Simulation summary

RaHf3V8O24 (P-1) was studied in r2SCAN+U (remark: the magnetic order is undecided), where its net magnetic moment equals 0.06 μB/atom.
Rb2LiPtF5 (P4/mmm) was studied in r2SCAN+rVV10, where its shear modulus equals 20 GPa and its Young's modulus equals 52 GPa.
the Rb3TeF (110) surface (Pm-3m) (atoms: as cut) was studied in r2SCAN+rVV10, where its semilocal ionisation energy equals 2.04 eV and its semilocal electron affinity equals -0.81 eV.
Within r2SCAN+rVV10, the (110) surface of LaAlN2 (P4/nmm) is found to have a surface energy of 1.40 J/m2.
CsGeBr3 (Cmc21) was studied in HSE06+D3, where its calculated band gap equals 1.40 eV.
Be2InAsTe2 (Cmc21) was studied in r2SCAN+rVV10, where its net magnetic moment equals 0.00 μB/atom.
Within DFT (r2SCAN), SrIr2Si2 (I4/mmm) is found to have a net magnetic moment of 0.00 μB/atom.
Within r2SCAN+rVV10, SnGe4Si3 (P63mc) is found to have a formation energy of 0.06 eV/atom.
Within DFT (r2SCAN), the BiHf4Zr3O16 (032) surface (P1) (remark: may be polar) is found to have a surface energy of 1.19 J/m2.
Tl2CaCdF6 (Pmma) was studied in r2SCAN+U, scaled to measurement, where its energy of Mn²⁺'s emission from r2SCAN+U equals 2.20 eV.
Within r2SCAN+rVV10, Ba3Sr9Bi4I12 (Pm-3n) is found to have a volume of 44.3 Å³/atom.
Within DFT (r2SCAN), 1T-NiTe2 (P-3m1) is found to have an elongation of the equilibrium shape of 1, a flatness of the equilibrium shape of 2.65, a share of the equilibrium shape on its main form of face of 46 %, a mean surface energy of the equilibrium shape of 0.26 J/m², a formation energy of a 5 nm particle of -0.168 eV per atom and a sphericity of the equilibrium shape of 0.80.
LaPt2B (P6222) was studied in DFT (r2SCAN), where its formation energy equals -1.00 eV/atom.
Within HSE06+D3, AgMgCdAlTe4 (I-4) is found to have a net magnetic moment of 0.00 μB/atom.
Within hybrid DFT (HSE06), MnAlSi (I4mm) is found to have a calculated band gap of 2.04 eV.
Within DFT (r2SCAN), a neutral vacancy on the Y sublattice in LuY4Co4Al3 (Cmcm) is found to have a change of the net moment by a vacancy of 0.22 μB.
ThCuPO (P4/nmm) was studied in DFT (r2SCAN), where its volume equals 15.7 Å³/atom.
Within HSEsol, Hf2TiO6 (C2/c) is found to have a calculated least direct gap of 5.06 eV, a calculated band gap with spin-orbit coupling of 5.04 eV, a density of 8.59 g/cm³ and an energy above competing phases of 51 meV/atom.
Ba2Pt3O8 (R-3m) was studied in DFT (r2SCAN), where its volume equals 15.6 Å³/atom.
Within DFT (r2SCAN), Ba2CeO4 (Pbam) is found to have a formation energy of -3.25 eV/atom.
Mn8Fe8Si15 (P1) (treated as non-magnetic) was studied in DFT (r2SCAN), where its density equals 6.31 g/cm³, its cohesive energy equals 4.42 eV/atom and its states at Fermi level equals 0.915 per eV per atom.
ScIrMo4O12 (Cmm2) was studied in r2SCAN+U, where its formation energy equals -2.11 eV/atom.
Within DFT (r2SCAN), the (101) surface of CdIn3GeN5 (P21) is found to have an ionization energy of 5.26 eV.
Within r2SCAN+rVV10, Cs2Mo6Te3Se3 (P-6) is found to have a net magnetic moment of 0.00 μB/atom.